Simulation summary

| formula | space group | experiment | theory | refractive index | birefringence δ |
|---|---|---|---|---|---|
| Bi2Ti2O7 | No. 144 | - | r2SCANh, of the electrons alone, at long wavelengths | 2.441 | 0.004 |
| Cs2Tl8LuAl9Ge10O40 | P-4 | - | HSE06, of the electrons alone, at long wavelengths | 1.638 | 0.035 |
| Cs2RbTaO4 | R-3 | - | PBE0, of the electrons alone, at long wavelengths | 1.587 | 0.014 |
| Mg2Zn3Ti5O15 | No. 9 | - | r2SCAN+U, of the electrons alone, at long wavelengths | 2.265 | 0.114 |
| PrRuO4 | No. 14 | - | PBEsol+U, on the structure from r2SCAN+U, of the electrons alone, at long wavelengths | 3.065 | 0.408 |
| MnTiGeO5 | No. 62 | - | HSE06, on the structure from r2SCAN+U, of the electrons alone, at long wavelengths | 1.958 | 0.099 |
| Cs2In2O3 | No. 198 | - | r2SCAN, of the electrons alone, at long wavelengths | 2.094 | 0.000 |
| CuTa2O6 | No. 14 | - | HSE06, on the structure from r2SCAN+U, of the electrons alone, at long wavelengths | 2.215 | 0.116 |
| V2O5 | No. 14 | V2O5 (Pmmn): refractive index = 2.42 | r2SCANh, of the electrons alone, at long wavelengths | 2.186 | 0.356 |
| CaCrP2O7 | No. 9 | - | PBEsol+U, of the electrons alone, at long wavelengths | 1.758 | 0.032 |
| InSb2Se4I | No. 12 | - | r2SCAN, of the electrons alone, at long wavelengths | 3.337 | 0.575 |
| YTiRuO6 | No. 12 | - | HSE06, of the electrons alone, at long wavelengths | 2.307 | 0.408 |